Calculations on the chlorine-tantalum pair (Cl_Se–Ta_W) in 2H-WSe2 (polytype 2H, measured unit-cell dimensions, charge q = 0) with DFT-r2SCAN (remark: such values missed their lab check, which had only other elements) yield an initial-state W 4f BE shift vs. the perfect crystal (avg. of 2 atoms, 2.6 Å from defect center) of 0.20 eV, an initial-state chemical shift of the selenium 3d binding energy for one atom 2.6 Å from the centre of the defect, referenced to the perfect lattice of -0.17 eV, an initial-state Se 3d BE shift vs. the perfect crystal (avg. of 2 atoms, 2.7 Å from defect center) of -0.25 eV, an initial-state chemical shift of the tungsten 4f binding energy for one atom 3.5 Å from the centre of the defect, referenced to the perfect lattice of -0.07 eV, a mean Se 3d BE shift vs. defect-free bulk in the initial-state approximation (2 atoms 3.5 Å from the defect centre, lower-valued of 2 groups at this distance) of -0.22 eV and a Se 3d BE(defective) − BE(pristine), initial state only, 2-atom mean for the higher-valued of 2 kinds of site at 3.5 Å from the defect centre of 0.03 eV.